{"formula": "KLaO2", "sg": "R-3m", "case": "+3.6% biaxial strain in the (10-10) plane", "xc": "HSE06@PBE", "calculated minimum vertical band gap [eV]": 5.285}
{"formula": "ScAlO3", "sg": "C2/c", "case": "at 8 GPa", "xc": "r2SCAN", "calculated minimum vertical band gap [eV]": 4.579}
{"formula": "hafnium zirconate", "sg": "Pban", "xc": "HSE06@PBE", "calculated minimum vertical band gap [eV]": 6.350}
{"formula": "GeN4PbSi", "sg": "Pm", "xc": "PBE0@PBE", "calculated minimum vertical band gap [eV]": 2.348}
{"formula": "Mg5O6Zn", "sg": "P31m", "xc": "HSE06@PBE", "calculated minimum vertical band gap [eV]": 4.560}
{"formula": "BC2N", "sg": "Pmm2", "case": "-2.25% biaxial strain in the (100) plane, other dimensions held", "xc": "HSE06@PBE", "calculated minimum vertical band gap [eV]": 3.175}
{"formula": "dialuminum tritelluride", "sg": "P61", "experimental value": "Al2Te3 (wurtzite, P63mc): optical gap = 2.2 eV (300 K)", "xc": "PBE", "calculated minimum vertical band gap [eV]": 1.531}
{"formula": "dicesium trisulfide", "sg": "Cmc21", "case": "+1.8% shear strain between [010] and [001]", "xc": "HSE06@PBE", "calculated minimum vertical band gap [eV]": 2.447}
{"formula": "chalcopyrite CGSe", "case": "-1% uniaxial strain along [110]", "experimental value": "unstrained CuGaSe2 (chalcopyrite, I-42d): band gap = 1.68 eV", "xc": "HSEsol", "calculated minimum vertical band gap [eV]": 1.290}
{"formula": "Li2O7P2Pt", "sg": "Imma", "xc": "HSE06@PBE", "calculated minimum vertical band gap [eV]": 2.582}
{"formula": "AsCdMg2P", "sg": "P3m1", "case": "+2.4% biaxial strain in the (0001) plane", "xc": "r2SCAN+D4", "calculated minimum vertical band gap [eV]": 0.840}
{"formula": "thallium gallium selenide", "sg": "I4/mcm", "xc": "PBE", "calculated minimum vertical band gap [eV]": 0.572}
{"formula": "GeSiO4", "sg": "Cmmm", "case": "+2.4% uniaxial strain along [100], other dimensions held", "xc": "PBE", "calculated minimum vertical band gap [eV]": 2.481}
{"formula": "W2S3Se", "sg": "P3m1", "xc": "PBEsol", "calculated minimum vertical band gap [eV]": 1.436}
{"formula": "Pb2BrI3", "sg": "P3m1", "xc": "HSE06@PBE", "calculated minimum vertical band gap [eV]": 2.840}
{"formula": "PbSb2O6-type SrSb2O6", "sg": "P-31m", "case": "-3.6% biaxial strain in the (0001) plane", "xc": "RPBE", "calculated minimum vertical band gap [eV]": 3.104}
{"formula": "W4S3Se4Te", "sg": "P3m1", "case": "at 1.5 GPa", "xc": "rev-vdW-DF2", "calculated minimum vertical band gap [eV]": 0.666}
{"formula": "vacancy-ordered double perovskite rubidium hexaiodopalladate(IV)", "xc": "B3LYP", "calculated minimum vertical band gap [eV]": 0.850}
{"formula": "BaSi6N8", "sg": "Imm2", "xc": "PBE", "calculated minimum vertical band gap [eV]": 3.672}
{"formula": "HgS4Se2Zn5", "sg": "Cm", "case": "+1.5% biaxial strain in the (001) plane", "xc": "PBE+D3", "calculated minimum vertical band gap [eV]": 1.133}
{"formula": "Al2S3", "sg": "R-3c", "case": "+2% biaxial strain in the (0001) plane", "experimental value": "unstrained Al2S3 (P61): band gap = 4.1 eV", "xc": "PBEsol", "calculated minimum vertical band gap [eV]": 2.620}
{"formula": "Rb3Cl2Br", "sg": "P-6m2", "case": "+1.2% uniaxial strain along [0001]", "xc": "HSE06@PBE", "calculated minimum vertical band gap [eV]": 5.296}
{"formula": "CrMg2MoO8", "sg": "Amm2", "case": "-2.25% uniaxial strain along [100], other dimensions held", "xc": "LDA+U", "calculated minimum vertical band gap [eV]": 2.790}
{"formula": "Ba3HfO9Zr2", "sg": "Cmmm", "case": "+3% biaxial strain in the (001) plane", "xc": "HSE06@PBE", "calculated minimum vertical band gap [eV]": 5.133}